At the HSE level, Pd2AuCu (P4/mmm) shows a lowest optical phonon at the zone centre (negative if imaginary) of 111.2 cm⁻¹.

At the GGA-PBEsol level, MgZnSb2O7 (C2) shows a shear modulus (Hill average) of 25.82 GPa, a Young's modulus (Hill average) of 69.53 GPa, a highest zone-centre vibration of the computed cell of 879.6 cm⁻¹, an energy of mixing from Mg2Sb2O7 and Zn2Sb2O7 in the C2/m structure of 1.925 meV/atom, a Poisson's ratio (Hill average) of 0.347 and a longitudinal speed of sound in a polycrystal of 4.774 km/s.

According to optB86b-vdW, CsBaF3 (R3c) has a theoretical band gap of 5.78 eV.

According to r2SCAN+D3(BJ), MgGeP2O8 (C2/m) (+2% uniaxial strain along [001]) has an energy relative to the unstrained cell of 1.544 meV/atom and a uniaxial stress, positive in tension of 2.349 GPa.

At the PET-OMat-S (machine-learned potential) level, Ba2SrO3 (Cmcm) (at 6 GPa) shows a volume of 18.7 Å³/atom.

According to MACE-MPA-0 (machine-learned potential), YSc2N (R-3m) has a bulk modulus of 79 GPa.

At the r²SCAN level, ordered Mg0.4Cd0.2Zn0.4Se (I-4m2) (on the lattice of Mg2CdZn2S5) shows a theoretical band gap of 2.67 eV.

At the HSE level, Sr2HfPtO6 (C2/m) (+3% biaxial strain in the (001) plane, other dimensions held) shows a theoretical band gap of 3.23 eV.

According to TM, Nb2W (I4/mmm) has a density of states within about 0.2 eV of the Fermi level of 0.985 states/eV per atom and a mean Fermi velocity of 5.264 10⁵ m/s.

According to r²SCAN, BeSnPAs (I212121) has a hole mass (harmonic mean over directions) of 0.204 m_e, a shear modulus (Hill average) of 50.54 GPa, a Young's modulus (Hill average) of 123.4 GPa, a Poisson's ratio (Hill average) of 0.221 and a longitudinal speed of sound in a polycrystal of 5.533 km/s.

According to r2SCAN+SOC, MgScAu2 (P63/mmc) has a volume of 19.1 Å³/atom.

According to GGA-PBEsol, SrCrO4 (I41/amd) has an elastic constant C33 of 177.5 GPa, an elastic constant C44 of 24.42 GPa, a Poisson's ratio (Hill average) of 0.355, a longitudinal speed of sound in a polycrystal of 5.060 km/s, a transverse speed of sound in a polycrystal of 2.396 km/s and an elastic Debye temperature of 323.4 K.

According to optB88-vdW, ordered Ga0.75Al0.25As0.5Sb0.5 (Pmm2) has a volume of 26.7 Å³/atom.

At the HSE level, NbW (Cmmm) (at 7.5 GPa) shows a volume of 16.1 Å³/atom.

According to PBEsol+SOC, SrAl2S4 (I422) has a volume of 22.8 Å³/atom.

At the r²SCAN level, CsH2N (Cm) shows a theoretical band gap of 2.39 eV.

At the GGA-PBEsol level, Zr2AuC (R-3m) shows a volume of 16.6 Å³/atom.

According to r²SCAN, NaSbTe2 (R-3m) has a lattice constant a of 4.403 Å, a lattice constant c of 22.72 Å, a density of 5.223 g/cm³ and a mean distance to the nearest neighbour of 3.131 Å. Experimentally, NaSbTe2 (cubic, Fm-3m) has a density of 5.24 g/cm³ (calculated from lattice parameters; quenched, metastable).

At the MACE-MPA-0 (machine-learned potential) level, Sr2PdPtSb2 (Pc) shows a bulk modulus of 58 GPa.

At the r²SCAN level, TiN (R3m) shows a resistivity times mean free path, ρλ (in the basal plane) of 37.38 10⁻¹⁶ Ω m², a resistivity times mean free path, ρλ (along c) of 60.43 10⁻¹⁶ Ω m² and an energy relative to the rocksalt structure of 104.7 meV/atom.

According to SOGGA, TiZnNi6 (Cmmm) has a density of states within about 0.2 eV of the Fermi level of 1.214 states/eV per atom.

At the PET-OMat-S (machine-learned potential) level, MgCu2GeSe4 (I-42m) (-3% uniaxial strain along [001]) shows a volume of 23.1 Å³/atom.

At the HSE level, ordered In0.2Al0.2Ga0.6P0.2As0.8 (Cm) shows a density of 4.831 g/cm³, a mean distance to the nearest neighbour of 2.445 Å, a lattice constant a of 13.42 Å, a lattice constant b of 4.044 Å, a lattice constant c of 9.921 Å and a β of the conventional cell of 119.5 °.

At the DFT-LDA level, Hf2NbV5S12 (P1) (+2.4% biaxial strain in the (001) plane) shows a theoretical smallest direct gap of 0.419 eV.

At the r²SCAN level, ordered Sc0.5Al0.25Ga0.25N (R3m) (remark: without LO-TO splitting) shows a highest zone-center phonon frequency of 729 cm-1.

According to PET-MAD-S 1.6 (machine-learned potential), B3N2P (Imm2) (-1.5% biaxial strain in the (100) plane) has a volume of 7.6 Å³/atom.

According to r²SCAN, In2AlSb3 (Cmc21) has a volume of 33.1 Å³/atom.

According to MS1, ordered CdS0.5Se0.5 (R3m) has a theoretical smallest direct gap of 1.089 eV.

At the PBEsol+DMFT level, tetragonal MoGe2 shows a largest lasting moment of a d shell in the paramagnet of 0.062 μB, a largest instantaneous moment of a d shell of 1.711 μB and a mass enhancement of the quasiparticles of 1.067.

At the HSE level, CoNi (Pm-3m) shows a theoretical band gap of 0.00 eV.

At the MACE-MPA-0 (machine-learned potential) level, Zr2NbAg (P4/mmm) shows a volume of 20.7 Å³/atom.

According to r²SCAN, SnGe6C (R3m) has a density of 5.569 g/cm³, a mean distance to the nearest neighbour of 2.302 Å, a lattice constant a of 3.901 Å, a lattice constant c of 38.45 Å and a mean distance from the C site to its 4 nearest neighbours of 2.261 Å.